crystal & space group & case & method & remark & result \\
\hline
monoclinic NbTe2 (10-1) on a cubic Cu3VS4 (100) substrate & - & - & r2SCAN+rVV10 & - & interface dipole Δ -0.80 eV \\
IrNi4Mn & Cmmm, No. 65 & iridium-193 Mössbauer spectra & r2SCAN & - & quadrupole splitting ΔE_Q of Ir -1.18 mm/s; V_zz at the Ir nucleus -7.39 ×10²¹ V/m²; η_Q(Ir) 0.48 \\
CuCrF6 & R-3 & at 300 K & r2SCAN+U & - & intragranular κ_lat along the a axis (grain size 100 nm) 8.4 W/(m·K); intragranular κ_lat along the b axis (grain size 100 nm) 8.4 W/(m·K); c-axis lattice thermal conductivity of a single 100 nm grain 12 W/(m·K) \\
Al3AuV12 & Pmmm, No. 47 & - & r2SCAN & - & V_zz at the Au nucleus -1.95 ×10²¹ V/m²; η_Q(Au) 0.98; magnitude of e²qQ/h at the Au site 25.8 MHz; highest nuclear quadrupole resonance frequency of gold 14.8 MHz \\
SnIr2Hf2 & P4/mbm, No. 127 & - & r2SCAN & - & magnitude of e²qQ/h at the Ir site 300 MHz; highest nuclear quadrupole resonance frequency of iridium 153 MHz \\
Sn4IrRh2 & C2/m, No. 12 & - & r2SCAN & - & V_zz at the Ir nucleus 12.1 ×10²¹ V/m²; η_Q(Ir) 0.22; magnitude of e²qQ/h at the Ir site 239 MHz; highest nuclear quadrupole resonance frequency of iridium 120 MHz \\
double perovskite IrLa2LiO6 & - & iridium-193 Mössbauer spectra & r2SCAN & - & Ir IS vs. Ir metal 0.07 mm/s; quadrupole splitting ΔE_Q of Ir 3.58 mm/s; V_zz at the Ir nucleus 23.1 ×10²¹ V/m²; η_Q(Ir) 0.22 \\
Ga4Au4La & P42/nmc, No. 137 & - & r2SCAN & - & magnitude of e²qQ/h at the Au site 116 MHz; highest nuclear quadrupole resonance frequency of gold 61.5 MHz \\
CdBeGe2P4 & I-4, No. 82 & manganese substitutional on germanium (MnGe), 2d site at (0, 0.5, 0.75) & r2SCAN with HSE06 band edges & - & (0/+1) charge transition level above the VBM 0.01 eV; (0/+1) charge transition level below the CBM 1.71 eV \\
GaCr2V & P42/mmc, No. 131 & - & r2SCAN & - & formation energy per atom -0.1 eV atom⁻¹ \\
ZnIrLa2C & P4/mmm, No. 123 & iridium-193 Mössbauer spectra & r2SCAN & - & quadrupole splitting ΔE_Q of Ir -10.77 mm/s; V_zz at the Ir nucleus -69.8 ×10²¹ V/m²; η_Q(Ir) 0.00 \\
MnVAs & Pnma, No. 62 & - & r2SCAN with spin–orbit coupling & - & Mn orbital moment for magnetization along the b axis 0.023 μ_B; orbital moment of Mn for a-axis magnetisation 0.023 μ_B \\
In9Ir4La11 & Cmmm, No. 65 & - & r2SCAN & - & V_zz at the Ir nucleus 37.9 ×10²¹ V/m²; η_Q(Ir) 0.54; magnitude of e²qQ/h at the Ir site 747 MHz; highest nuclear quadrupole resonance frequency of iridium 391 MHz \\
copper aluminum selenide & R3m, No. 160 & - & r2SCAN & - & rms vibrational amplitude of copper in the c direction at 298 K 0.204 Å; u_rms of Cu perpendicular to c at 298 K 0.135 Å; rms vibrational amplitude of aluminum in the c direction at 298 K 0.108 Å; u_rms of Al perpendicular to c at 298 K 0.103 Å; rms vibrational amplitude of selenium in the c direction at 298 K 0.103 Å; u_rms of Se perpendicular to c at 298 K 0.107 Å \\
Cd2OSe & I-42d, No. 122 & native selenium interstitial (Se_i), at the defect's most favorable μ limit & r2SCAN with HSE06 band edges & - & E_f(q = +4, E_F = E_VBM) 0.41 eV; E_f(q = +2, E_F = E_VBM) 0.51 eV \\
Ga3In3AuGe2 & P-62m, No. 189 & gold-197 Mössbauer spectra & r2SCAN & - & quadrupole splitting ΔE_Q of Au 0.05 mm/s \\
PtNiTaTi & P4mm, No. 99 & - & r2SCAN & - & V_zz at the Pt nucleus -24.9 ×10²¹ V/m²; η_Q(Pt) 0.00 \\
PdMgSrBa & R3m, No. 160 & - & r2SCAN+rVV10 & - & density of electronic states at ε_F 0.47 per eV per atom \\
IrMgLi2O4 & P2/m, No. 10 & - & r2SCAN & - & modulus of the Ir atomic spin moment with SO coupling 0.35 μ_B; net spin moment μ_S from a spin-orbit calculation 0.78 μB per formula unit \\
MgCa5Te6 & C2/m, No. 12 & native calcium interstitial (Ca_i) & r2SCAN+rVV10 with HSE06 band edges & further charges may be stable & (+1/+2) charge transition level below the CBM 0.14 eV \\
SnZnCuAgTe4 & I-4, No. 82 & chromium substitutional on tin (CrSn) & HSE06 & - & (-1/0) charge transition level above the VBM 0.16 eV; (-1/0) charge transition level below the CBM 0.28 eV \\
IrRh2Ni & Pmmm, No. 47 & iridium-193 Mössbauer spectra & r2SCAN & - & quadrupole splitting ΔE_Q of Ir -0.30 mm/s; V_zz at the Ir nucleus -1.86 ×10²¹ V/m²; η_Q(Ir) 0.46 \\
GaCoFeTa & F-43m, No. 216 & - & r2SCAN with spin–orbit coupling & - & orbital moment of Fe for a-axis magnetisation 0.038 μ_B \\
GdKTeSe & R3m, No. 160 & - & r2SCAN with spin–orbit coupling & - & magnetocrystalline anisotropy constant 0.23 MJ/m³; magneto-crystalline anisotropy energy E_MCA 0.18 meV per magnetic atom \\
amorphous SnO2 & - & Mn on Sn's site, mean over sites & HSE06 & this method failed its lab check; a learned potential made the glass; often metastable & (-2/-1) charge transition level above the VBM 3.26 eV; (-2/-1) charge transition level below the CBM -0.97 eV \\
Ru3HfBa4O12 & R-3m, No. 166 & - & r2SCAN & - & Weiss temperature θ_W -192 K \\
Zn8AuNi2 & C2/m, No. 12 & - & r2SCAN & - & magnitude of e²qQ/h at the Au site 135 MHz; highest nuclear quadrupole resonance frequency of gold 67.5 MHz \\
V4PdS8 & I-4m2, No. 119 & - & r2SCAN & - & net magnetic moment μ 0.5 μ_B/atom \\
IrMgBi2O6 & P21/c, No. 14 & iridium-193 Mössbauer spectra & r2SCAN & - & quadrupole splitting ΔE_Q of Ir -3.33 mm/s; V_zz at the Ir nucleus -20.6 ×10²¹ V/m²; η_Q(Ir) 0.53 \\
Hg5Te4Se & R3m & electrons & r2SCAN with spin–orbit coupling & The undoped crystal's own electrons and holes change the coefficient by 10 μV/K or more up to 10¹⁹ per cm³ at 300 K, up to 10¹⁹ at 600 K and up to 10²⁰ at 900 K, and the second set's often at heavier doping and lower temperature too. Those values hang on the overlap, and on giving electrons and holes the same relaxation time. r2SCAN can close a real gap. HSE06 gives these bands no gap & max. power factor/τ (Seebeck magnitude ≥ 100 μV/K, T = 600 K) 4.5 ×10¹⁰ W/(m K² s) \\
AuAgTi2 & Pmma, No. 51 & - & r2SCAN & - & V_zz at the Au nucleus -18.6 ×10²¹ V/m²; η_Q(Au) 0.29; magnitude of e²qQ/h at the Au site 246 MHz; highest nuclear quadrupole resonance frequency of gold 125 MHz \\
PtIr5Mg2B2 & P4/mbm, No. 127 & - & r2SCAN & - & η_Q(B) 0.21 \\